First-principles data

Formula & Symmetry & Case & Theory & Remark & Result \\
\hline
α-Al$_2$O$_3$ & - & V$_{Al}$-Ga$_{Al}$, at the global minimum of its migration energy profile & DFT-HSE06 & a rival form or path lies close; not checked against measurements & V$_{rel}$ (q = -3, E$_F$ = VBM) 9.5 Å3; trace of the relaxation volume tensor for q = -3, E$_F$ at the CBM -15.1 Å3 \\
4H-SiC & P6$_3$mc & Os$_{Si}$, global-minimum configuration found for each charge state & DFT-r2SCAN & not checked against measurements & defect relaxation volume for q = 0 6.2 Å3; dE_f/dε for biaxial strain in the (001) plane, tension positive, q = 0 -156 meV/%; formation energy change per unit tensile strain under [100] uniaxial stress, defect charge 0 -62 meV/% \\
Pt & Fm-3m & Sn on Pt's site & RPBE & the same calculation in PBEsol missed its lab check & trace of the relaxation volume tensor 4.3 Å3; strain derivative of the formation energy under tensile biaxial strain in the (111) plane -46 meV/%; ∂E$_{form}$/∂ε for [100] uniaxial loading with free lateral relaxation, tensile strain positive -10 meV/% \\
NbAl3 & I4/mmm & interstitial O, most stable site, O next to 5 Al and 1 Nb & DFT-r2SCAN & rough, from a coarse k-mesh & trace of the relaxation volume tensor 6.1 Å3 \\